DFT results

compound  case  theory  remark  result
V_O near the a-Al2O3/a-InGa3Zn2O8 interface  3-coordinated site (all Al) in amorphous Al2O3, 0.7 Å away from interface 1  HSE  one site in one model; one charge is only metastable; this method missed its lab check  Et − Ev (+1/0), a-InGa3Zn2O8 3.34 eV; EC − Et (+1/0, a-InGa3Zn2O8) -0.48 eV; Et − Ev (+1/0), a-Al2O3 3.07 eV; EC − Et (+1/0, a-Al2O3) 2.37 eV
V_O near the a-HfO2/a-InGa3Zn2O8 interface  3-coordinated site (all Hf) in amorphous HfO2, 4.4 Å away from interface 1  TASK  one site in one model; one charge is only metastable; the glass itself may hold the carrier; the same calculation in HSE06 missed its lab check  Et − Ev (+1/0), a-InGa3Zn2O8 3.67 eV